DFT results

At the transition-state theory on HSE06-D3(BJ)//r²SCAN+rVV10 level, the reaction [C2H3O2]* + HfCp2Me2 → Me* + [C2H3O2]Hf(C5H5)2Me (HfCp2Me2 = bis(cyclopentadienyl)dimethylhafnium) at a full inhibitor layer of acetic acid (bound by AcOH + OH* → C2H3O2* + H2O; 3.4 per nm²) on amorphous SiO₂ surface bearing 4.1 OH groups per nm² (1.45 nm² supercell, gas pressure 10 Pa) (remark: not checked against measurements; a higher saddle may lie on the way; an unconfirmed saddle; one patch of a glass that a learned potential made; the separated products may be too high; the slab has a lower form; with estimated vibrations) shows a log10 of the net rate per site in s⁻¹, ignoring competing reactions (150 °C) of -6.5, a log10 of the net rate per site in s⁻¹, ignoring competing reactions (250 °C) of -5.6 and a log10 of the net rate per site in s⁻¹, ignoring competing reactions (350 °C) of -5.0.
According to transition-state theory on rev-vdW-DF2//r²SCAN+rVV10, the reaction C8H17S* + H* → OctSH at a full inhibitor layer of 1-octanethiol (bound by OctSH + OH* → C8H17S* + H2O; 4.5 per nm²) on amorphous Al₂O₃ surface bearing 7.2 OH groups per nm² (1.11 nm² supercell) (remark: r2SCAN+rVV10 missed its lab check on layers' densities and losses; one patch of a glass that a learned potential made; the loss may only thin the layer; the saddle may be that of another motion; the slab has a lower form) has a log10 of the net rate per site in s⁻¹, ignoring competing reactions (150 °C) of -0.1, a log10 of the net rate per site in s⁻¹, ignoring competing reactions (250 °C) of 2.6, a log10 of the net rate per site in s⁻¹, ignoring competing reactions (350 °C) of 4.3 and a log10 of the net rate per site in s⁻¹, ignoring competing reactions (450 °C) of 5.6.
According to transition-state theory on r²SCAN+rVV10, the reaction FC6H4NH2 → C6H5FN* + H* (by C-H scission) on pristine Ru(0001) (1.01 nm² supercell, gas pressure 10 Pa) (remark: this method missed its lab check on sticking probabilities; assumes that the H is carried off) has a log10 of the net rate per site in s⁻¹, ignoring competing reactions (150 °C) of 3.8, a log10 of the net rate per site in s⁻¹, ignoring competing reactions (250 °C) of 4.3, a log10 of the net rate per site in s⁻¹, ignoring competing reactions (350 °C) of 4.3 and a log10 of the net rate per site in s⁻¹, ignoring competing reactions (450 °C) of 4.3.
At the transition-state theory on r²SCAN+rVV10 level, the reaction N-H* + MoCl5 → N-MoCl4* + HCl at a full inhibitor layer of acetic acid (bound by AcOH + NH2* → C2H3O2* + NH3; 4.3 per nm²), less one molecule per cell, on a-Si₃N₄ surface bearing 4.3 NH₂ groups and 4.3 NH groups per nm² (1.16 nm² supercell, gas pressure 10 Pa) (remark: not checked against measurements; a higher saddle may lie on the way; from a constrained structure, not a true saddle; its edge-sharing tetrahedra may be unusually reactive; one patch of a glass that a learned potential made; the by-product is still bonded; the slab has a lower form; with estimated vibrations) shows a log10 of the net rate per site in s⁻¹, ignoring competing reactions (250 °C) of 4.1, a log10 of the net rate per site in s⁻¹, ignoring competing reactions (400 °C) of 3.9 and a log10 of the net rate per site in s⁻¹, ignoring competing reactions (550 °C) of 3.2.
At the transition-state theory on ωB97M-V//r²SCAN+rVV10 level, the reaction O-H* + HfCp(NMe2)3 → O-Hf(C5H5)(NMe2)2* + HNMe2 (HfCp(NMe2)3 = (cyclopentadienyl)tris(dimethylamido)hafnium) at a full inhibitor layer of methanethiol (bound by MeSH + OH* → CH3S* + H2O; 3.3 per nm²) on amorphous HfO2 with 6.7 OH per nm² (1.19 nm² cell, gas at 10 Pa) (remark: not checked against measurements; a spectator ligand has slipped on or left its metal; one patch of a glass that a learned potential made; the top may be a constrained point on the way into the layer; with estimated vibrations) shows a log10 of the net rate per site in s⁻¹, ignoring competing reactions (150 °C) of -16.5, a log10 of the net rate per site in s⁻¹, ignoring competing reactions (250 °C) of -14.8 and a log10 of the net rate per site in s⁻¹, ignoring competing reactions (350 °C) of -13.5.
According to transition-state theory on r²SCAN+rVV10, the reaction [S]* + Hf(OiPr)4 → OiPr* + [S]Hf(OiPr)3 (Hf(OiPr)4 = tetraisopropoxohafnium) at a full inhibitor layer of butanethiol (bound by BuSH → C4H9* + S* + ½ H2; 2.7 per nm²), less one molecule per cell, on pristine W(110) (1.48 nm² supercell, gas pressure 10 Pa) (remark: not checked against measurements; no saddle was found; the products lie above the transition state; with estimated vibrations) has a log10 of the net rate per site in s⁻¹, ignoring competing reactions (150 °C) of -51.3, a log10 of the net rate per site in s⁻¹, ignoring competing reactions (250 °C) of -37.5 and a log10 of the net rate per site in s⁻¹, ignoring competing reactions (350 °C) of -29.1.